Task: estimate the PBE+SOC result for Sb4SeSTe4 (Pm) (remark: doubtful: it includes the strain energy of another functional's geometry).
Answer: energy of mixing from Sb2SeTe2 and Sb2STe2 in the P21/m structure 0.289 meV/atom